With r2SCAN, we obtain for barium indium oxide in Ima2, no. 46 (+1.2% uniaxial strain along [100]) an energy relative to the unstrained structure of 0.680 meV/atom and a uniaxial stress σ (positive in tension) of 1.069 GPa. Calculations on L21 TaFe2Al (+0.8% biaxial strain in the (110) plane) with PBEsol yield an energy relative to the unstrained structure of 2.290 meV/atom and a half-trace of the in-plane stress tensor (compression negative) of 3.754 GPa. With PBEsol, we obtain for MnGaGe in P4/nmm (-2.4% uniaxial strain along [100], other dimensions held) (remark: doubtful) an energy relative to the unstrained structure of 4.515 meV/atom. With r2SCAN+D3(BJ)-ATM, we obtain for Cd3Zn3S2Se4 in P3m1, no. 156 (-1.6% uniaxial strain along [1-100]) an energy relative to the unstrained structure of 1.102 meV/atom and a uniaxial stress σ (positive in tension) of -0.899 GPa. With r2SCAN, we obtain for BaPdO3 in P63mc (+1.2% uniaxial strain along [11-20]) an energy relative to the unstrained structure of 0.706 meV/atom and a uniaxial stress σ (positive in tension) of 1.234 GPa. With SCAN, we obtain for SnSi5 in P3m1, no. 156 (+3% biaxial strain in the (0001) plane) an energy relative to the unstrained structure of 23.96 meV/atom and a half-trace of the in-plane stress tensor (compression negative) of 5.458 GPa. With r2SCAN, we obtain for PbCd2ZnSe4 in Pm, no. 6 (-2.4% biaxial strain in the (001) plane) an energy relative to the unstrained structure of 6.104 meV/atom and a half-trace of the in-plane stress tensor (compression negative) of -1.496 GPa. With r2SCAN, we obtain for Ba3OS2 in P-3m1 (+1.6% uniaxial strain along [1-100]) an energy relative to the unstrained structure of 1.012 meV/atom and a uniaxial stress σ (positive in tension) of 0.696 GPa. With PET-OMat-S (machine-learned potential), we obtain for SnSiGe2 in Fmm2, no. 42 (+1.5% biaxial strain in the (010) plane) an energy relative to the unstrained structure of 4.051 meV/atom and a half-trace of the in-plane stress tensor (compression negative) of 1.536 GPa. Calculations on LiC2O2 in C2/m, no. 12 (+2% biaxial strain in the (010) plane, other dimensions held) with r2SCAN yield an energy relative to the unstrained structure of 3.230 meV/atom and a half-trace of the in-plane stress tensor (compression negative) of 2.261 GPa. Calculations on B4PAsSb2 in Amm2, no. 38 (+0.75% biaxial strain in the (010) plane) with PBEsol yield an energy relative to the unstrained structure of 1.609 meV/atom and a half-trace of the in-plane stress tensor (compression negative) of 2.311 GPa. Calculations on AgHg2InSe4 in I-42m, no. 121 (-3% biaxial strain in the (001) plane) with PET-MAD-S 1.6 (machine-learned potential) yield an energy relative to the unstrained structure of 5.362 meV/atom and a half-trace of the in-plane stress tensor (compression negative) of -1.000 GPa. With PET-OMat-S (machine-learned potential), we obtain for Ni2CuAl in I4/mmm, no. 139 (+0.5% biaxial strain in the (001) plane) an energy relative to the unstrained structure of 0.279 meV/atom and a half-trace of the in-plane stress tensor (compression negative) of 0.743 GPa. Calculations on CdAlSbSe in R3m, no. 160 (-1.2% biaxial strain in the (0001) plane) with LDA yield an energy relative to the unstrained structure of 2.761 meV/atom and a half-trace of the in-plane stress tensor (compression negative) of -1.340 GPa. Calculations on zinc blende ZnO (+3% uniaxial strain along [001]) with PBEsol+D3 yield an energy relative to the unstrained structure of 1.526 meV/atom and a uniaxial stress σ (positive in tension) of 1.503 GPa. With HSE06, we obtain for Pb2SeTe in P4/nmm, no. 129 (+2.4% biaxial strain in the (001) plane, other dimensions held) (remark: doubtful) an energy relative to the unstrained structure of 13.46 meV/atom. Calculations on Sr3Bi2Se6 in R-3m, no. 166 (-1% uniaxial strain along [1-100]) with rVV10 yield an energy relative to the unstrained structure of 0.538 meV/atom and a uniaxial stress σ (positive in tension) of -0.561 GPa. Calculations on Ti4Ni4In2BiSb in I-4, no. 82 (-0.5% biaxial strain in the (001) plane) with SOGGA11 yield an energy relative to the unstrained structure of 0.835 meV/atom and a half-trace of the in-plane stress tensor (compression negative) of -1.059 GPa. With PET-OMAD-S (machine-learned potential), we obtain for copper (-2% uniaxial strain along [001]) an energy relative to the unstrained structure of 0.935 meV/atom and a uniaxial stress σ (positive in tension) of -1.244 GPa. With r2SCAN, we obtain for tetragonal lead titanium oxide (+1.5% shear strain between [110] and [001]) an energy relative to the unstrained structure of 0.479 meV/atom and a τ_shear of 0.773 GPa. With optB88-vdW, we obtain for Cs2PdH4 in P42/mnm, no. 136 (+3.6% uniaxial strain along [001]) an energy relative to the unstrained structure of 1.260 meV/atom and a uniaxial stress σ (positive in tension) of 0.478 GPa. With PET-OMAD-S (machine-learned potential), we obtain for Ag5Sn in R32, no. 155 (+2.4% biaxial strain in the (10-10) plane) an energy relative to the unstrained structure of 7.336 meV/atom and a half-trace of the in-plane stress tensor (compression negative) of 2.913 GPa. Calculations on Hf2VMo2 in R-3m, no. 166 (+1.2% uniaxial strain along [11-20]) with PET-OMAD-S (machine-learned potential) yield an energy relative to the unstrained structure of 0.565 meV/atom and a uniaxial stress σ (positive in tension) of 0.940 GPa. Calculations on Sr2TeI2 in P-3m1 (+1% biaxial strain in the (0001) plane) with r2SCAN+rVV10 yield an energy relative to the unstrained structure of 0.882 meV/atom and a half-trace of the in-plane stress tensor (compression negative) of 0.358 GPa. With SevenNet-0 (machine-learned potential), we obtain for MgHgO2 in R-3m, no. 166 (+2.4% uniaxial strain along [0001]) an energy relative to the unstrained structure of 9.245 meV/atom and a uniaxial stress σ (positive in tension) of 8.933 GPa. Calculations on c-titanium disulphide (+4.5% shear strain between [110] and [001]) with LDA yield an energy relative to the unstrained structure of 4.880 meV/atom and a τ_shear of 1.935 GPa. With PET-MAD-S 1.6 (machine-learned potential), we obtain for GaAl3P2Sb2 in R3m (+1.2% shear strain between [11-20] and [1-100]) an energy relative to the unstrained structure of 0.449 meV/atom and a τ_shear of 0.456 GPa. With EAM (force field), we obtain for W4Mo in Fmmm (+2.4% uniaxial strain along [010], other dimensions held) an energy relative to the unstrained structure of 13.76 meV/atom and a uniaxial stress σ (positive in tension) of 11.33 GPa. Calculations on CsRbAuF6 in Cm, no. 8 (+2% biaxial strain in the (010) plane) with r2SCAN yield an energy relative to the unstrained structure of 1.824 meV/atom and a half-trace of the in-plane stress tensor (compression negative) of 0.757 GPa. Calculations on chalcopyrite cadmium germanium diphosphide (-3% biaxial strain in the (110) plane, other dimensions held) with MACE-MPA-0 (machine-learned potential) yield an energy relative to the unstrained structure of 21.27 meV/atom and a half-trace of the in-plane stress tensor (compression negative) of -5.266 GPa. With r2SCAN, we obtain for TaPtGa in F-43m (+2% uniaxial strain along [110]) an energy relative to the unstrained structure of 4.887 meV/atom and a uniaxial stress σ (positive in tension) of 4.414 GPa. Calculations on TiSnPtS6 in R3, no. 146 (+2.4% biaxial strain in the (0001) plane) with vdW-DF-C09 (remark: doubtful: the cells may differ in a second way, such as a distortion that only some of them made, so their differences needn't come from the stated change) yield an energy relative to the unstrained structure of 9.517 meV/atom.